Computed values

formula & symmetry & case & method & remark & result \\
\hline
Cr2Nb2CN & #99 & substitutional zirconium impurity at the niobium site (Zr_Nb) (next to 4 C and 1 N), 1 in 8 & DFT-LDA & - & average DOS within approximately ±0.4 eV of the Fermi level 0.481 states/eV per atom \\
Al3Ti & #12 & - & GGA-PBEsol & - & average DOS within approximately ±0.4 eV of the Fermi level 0.588 states/eV per atom \\
ordered Sn0.2Ge0.8 & #44 & substitutional arsenic impurity at the germanium site (As_Ge) (site 5 of 5), 6.25% As & GGA-PBEsol & - & average DOS within approximately ±0.4 eV of the Fermi level 0.154 states/eV per atom \\
MoNbSSe3 & #156 & substitutional phosphorus impurity at the sulfur site (P_S), 1 in 4 & PBE+D3(BJ) & - & average DOS within approximately ±0.4 eV of the Fermi level 0.389 states/eV per atom \\
PdTeSe & #156 & substitutional bromine impurity at the tellurium site (Br_Te), 1 in 9 & GGA-PBE & - & average DOS within approximately ±0.4 eV of the Fermi level 0.427 states/eV per atom \\
IrTi3Si4 & #26 & - & GGA-PBE & - & average DOS within approximately ±0.4 eV of the Fermi level 0.574 states/eV per atom \\
CuGaAl4O8 & F-43m & neutral O vacancy (next to 3 Al and 1 Cu), 28-atom cell & vdW-DF-cx & - & average DOS within approximately ±0.4 eV of the Fermi level 0.014 states/eV per atom \\
WMo3N4 & P-3m1 & - & GGA-PBE & - & average DOS within approximately ±0.4 eV of the Fermi level 0.414 states/eV per atom \\
SnPbSi3Ge5 & Cm & - & GGA-PBEsol & - & average DOS within approximately ±0.4 eV of the Fermi level 0.079 states/eV per atom; Sn2Si3Ge5–Pb2Si3Ge5 mixing energy (Imm2 endmembers as reference) 1.200 meV atom⁻¹ \\
ThSi & #62 & substitutional yttrium impurity at the thorium site (Y_Th), 1 in 16 & r2SCAN+SOC & - & average DOS within approximately ±0.4 eV of the Fermi level 0.644 states/eV per atom \\
Sn2Ag & #225 & substitutional indium impurity at the tin site (In_Sn), 1 in 16 & GGA-PBEsol & doubtful & average DOS within approximately ±0.4 eV of the Fermi level 0.475 states/eV per atom \\
Pd2SrAs2 & #129 & - & GGA-PBE & - & average DOS within approximately ±0.4 eV of the Fermi level 0.487 states/eV per atom \\
Ag6SiSb & Pmm2 & - & GGA-PBE & - & average DOS within approximately ±0.4 eV of the Fermi level 0.253 states/eV per atom \\
CuAl2-type Fe2B & - & neutral vacancy on the boron sublattice (V_B), 24-atom cell & r²SCAN & - & average DOS within approximately ±0.4 eV of the Fermi level 0.564 states/eV per atom; spin polarization ratio near the Fermi energy -44.82 %; total spin moment per cell 38.13 μB; maximum site-projected spin moment 2.611 μB \\
Al2Au2Th & #67 & substitutional silver impurity at the gold site (Ag_Au) (5-fold site), 1 in 12 & r2SCAN+D3(BJ) & - & average DOS within approximately ±0.4 eV of the Fermi level 0.371 states/eV per atom \\
ordered Si2.5Ge1.5C & #8 & - & GFN1-xTB (tight binding) & - & average DOS within approximately ±0.4 eV of the Fermi level 0.067 states/eV per atom \\
Al3Cu2Co & #123 & neutral cobalt antisite on the aluminum site (Co_Al) (next to 6 Al and 8 Cu), 24-atom cell & GGA-PBEsol & - & average DOS within approximately ±0.4 eV of the Fermi level 0.429 states/eV per atom; spin polarization ratio near the Fermi energy -14.35 % \\
Zn5CaB2N6 & #139 & - & GGA-PBEsol & doubtful & average DOS within approximately ±0.4 eV of the Fermi level 0.096 states/eV per atom \\
ordered Si0.5Ge0.25Sn0.25 & #156 & substitutional bismuth impurity at the tin site (Bi_Sn), 11.1% Bi & GGA-PBEsol & - & average DOS within approximately ±0.4 eV of the Fermi level 0.153 states/eV per atom \\
NiCo3Si8 & #65 & neutral cobalt self-interstitial (Co_i), 24-atom cell & GGA-PBEsol & - & average DOS within approximately ±0.4 eV of the Fermi level 0.281 states/eV per atom \\
Sn2Si5C & #111 & - & GGA-PBE & - & average DOS within approximately ±0.4 eV of the Fermi level 0.311 states/eV per atom; largest normal-mode wavenumber at the simulation cell's Brillouin-zone center 535.8 cm^-1 \\
ZrTiSi4 & Amm2 & neutral Si vacancy (site 4 of 4), 54-atom cell & GGA-PBEsol & - & average DOS within approximately ±0.4 eV of the Fermi level 0.277 states/eV per atom \\
Ni2Co3Si10 & #12 & substitutional aluminum impurity at the silicon site (Al_Si) (site 5 of 5), 1 in 30 & r²SCAN & - & average DOS within approximately ±0.4 eV of the Fermi level 0.209 states/eV per atom \\
Ta5Si3 & #69 & - & GGA-PBE & - & average DOS within approximately ±0.4 eV of the Fermi level 0.366 states/eV per atom \\
AgLi3 & #225 & neutral lithium antisite on the silver site (Li_Ag), 32-atom cell & GGA-PBEsol & - & average DOS within approximately ±0.4 eV of the Fermi level 0.380 states/eV per atom \\
NiIrAs & #129 & - & LAK & doubtful: the average over energy may be far from the value at the Fermi level itself, and can even change the other way & average DOS within approximately ±0.4 eV of the Fermi level 0.231 states/eV per atom \\
Hf & #63 & under +0.75% of biaxial strain in the (10-10) plane & GGA-PBEsol & - & average DOS within approximately ±0.4 eV of the Fermi level 0.903 states/eV per atom \\
LiFe6Ge4 & R-3m & - & GGA-PBEsol & - & average DOS within approximately ±0.4 eV of the Fermi level 0.765 states/eV per atom; spin polarization ratio near the Fermi energy -51.58 %; maximum site-projected spin moment 1.597 μB \\
HfRh3 & Pm-3m & - & GGA-PBE & - & average DOS within approximately ±0.4 eV of the Fermi level 0.919 states/eV per atom \\
AlCuTi2 & #47 & neutral vacancy on the copper sublattice (V_Cu), 32-atom cell & GGA-PBEsol & - & average DOS within approximately ±0.4 eV of the Fermi level 0.994 states/eV per atom \\
Ge2SiC & #8 & - & SCAN & - & average DOS within approximately ±0.4 eV of the Fermi level 0.060 states/eV per atom \\
Ti2P & P-62m & - & GGA-PBEsol & - & average DOS within approximately ±0.4 eV of the Fermi level 0.764 states/eV per atom \\